Simulation summary

Q: What does r2SCAN give for an iodine atom occupying a sulfur lattice site (IS) (site 2 of 3) in Sr₂SiS₄ (#11) (substitution level 1/16)?
A: The ΔE_sub is 1.74 eV.

Task: estimate the PET-OMat-S (machine-learned potential) result for a gallium atom occupying a platinum lattice site (GaPt) in Ni₉Pt₂Co (#123) (substitution level 1/8).
Answer: ΔE_sub -0.75 eV

Task: estimate the MS-B86bl result for an antimony atom occupying a tin lattice site (SbSn) (next to 3 Si and 1 Sn) in ordered Sn₀.₃₁₂₅Ge₀.₄₃₇₅Si₀.₂₅ (#156) (substitution level 1/15) (remark: doubtful: it includes the strain energy of another functional's geometry).
Answer: ΔE_sub 0.73 eV

Task: estimate the r2SCAN+SOC result for a bismuth atom occupying a molybdenum lattice site (BiMo) in MoBaO₃ (#194) (substitution level 1/8) (remark: doubtful: it includes the strain energy of another functional's geometry).
Answer: ΔE_sub 3.67 eV

Task: estimate the PBEsol result for a phosphorus atom occupying a nitrogen lattice site (PN) (site 5 of 6) in Mo₇TaN₈ (#8) (substitution level 1/16).
Answer: ΔE_sub 2.27 eV

Task: estimate the r2SCAN+rVV10 result for a tin atom occupying an indium lattice site (SnIn) (site 2 of 2) in Al₅In₂As₅Sb₂ (#8) (substitution level 1/6) (remark: doubtful).
Answer: ΔE_sub 1.34 eV

Task: estimate the r2SCAN result for a barium atom occupying a potassium lattice site (BaK) in Ir₂K₃O₆ (#148) (substitution level 1/12) (remark: doubtful).
Answer: ΔE_sub -2.82 eV

Task: estimate the PET-MAD-S 1.6 (machine-learned potential) result for a hafnium atom occupying an indium lattice site (HfIn) (site 2 of 2) in In₃Te₄ (#166) (substitution level 1/12) (remark: doubtful: it includes the strain energy of another functional's geometry).
Answer: ΔE_sub -1.18 eV